two-layer pseudowollastonite (calcium metasilicate) (C2/c, #15), (10-1) surface, terminated by O over Ca; r2SCAN; specific surface energy 0.78 J m-2
(011)-oriented LuCu2 surface (Imma, #74), terminated by LuCu over Cu; r2SCAN; specific surface energy 1.34 J m-2
(10-11)-oriented TbTc2 surface (P63/mmc, #194), terminated by a half layer of Tc over TbTc; r2SCAN; specific surface energy 1.98 J m-2
Ca3AsN (Pm-3m), (100) surface, ending in half a plane of Ca2N over CaAs; r2SCAN; specific surface energy 1.05 J m-2
(010)-oriented Cu2GeTeS2 surface (Imm2, #44), terminated by Cu over S; r2SCAN; specific surface energy 0.40 J m-2
antimonselite (antimony(III) selenide), (101) surface, terminated by Se over Se; r²SCAN+rVV10; specific surface energy 0.27 J m-2
half-Heusler MgPdSb (F-43m), (110) surface, ending in MgPdSb over MgPdSb; r2SCAN; specific surface energy 0.96 J m-2
(001)-oriented monoclinic zirconium molybdate surface (C2/c, #15), terminated by O over O and O; r2SCAN; specific surface energy 0.56 J m-2